Simulation summary

| formula | symmetry | functional | result |
|---|---|---|---|
| orthorhombic NbMoAuAl5 | No. 25 | r2SCAN | mass density 6.937 g cm⁻³; mean nearest-neighbor separation 2.668 angstrom; unit cell dimension a 3.719 angstrom; unit-cell parameter b 3.812 angstrom; unit cell dimension c 8.792 angstrom; avg. NN distance at the Au site (12 neighbors) 2.817 angstrom |
| orthorhombic PdFe2B | No. 63 | GAM | atomic volume 11 Å^3/atom |
| rhombohedral Mg2Cd5Se2Te5 | No. 160 | r2SCAN | theoretical band gap 0.9 eV |
| trigonal Hg2CdSeTe2 | No. 156 | Stillinger-Weber (force field) | lowest optical phonon frequency at Γ (imaginary shown as negative) 34.35 cm⁻¹ |